First-principles data

Ba₂GeSn(010) surface (Amm2), d_slab = 7.7 Å by DFT-r2SCAN -> calculated band-gap energy 0.00 eV
AcO₆OsRb₂ (Fm3̄m) by rMS-RPBEl -> calculated band-gap energy 0.00 eV
Pb3SSe2 (P21/m), (010) surface, 4.3 Å film by DFT-PBEsol -> calculated band-gap energy 1.55 eV
FeGeNb(100) surface (Pnma), d_slab = 12.5 Å by DFT-HSE06 -> calculated band-gap energy 0.00 eV
PdPtNi2GeTi (P4mm) by DFT-PBEsol -> calculated band-gap energy 0.00 eV
Cu₆Pd₅Pt (Cmmm) by HSEsol -> calculated band-gap energy 0.00 eV
MoN₂W₂Zr(110) surface (P4mm), d_slab = 6.4 Å by rev-vdW-DF2 -> calculated band-gap energy 0.00 eV
C₃NbTi₂(101̄0) surface (P3̄m1), d_slab = 13.3 Å by HSEsol -> calculated band-gap energy 0.00 eV
HfMoZnZr(110) surface (F4̄3m), d_slab = 4.7 Å by HSEsol+SOC -> calculated band-gap energy 0.00 eV
SnSeO5 (C2/c) by PBEsol+D3(BJ) -> calculated band-gap energy 2.07 eV
Br₅InTl₄ (I4/m) by GW (G0W0@r²SCAN) -> calculated band-gap energy 3.17 eV
Y6Au4AlGa (I4/mmm) by r²SCAN+SOC -> calculated band-gap energy 0.00 eV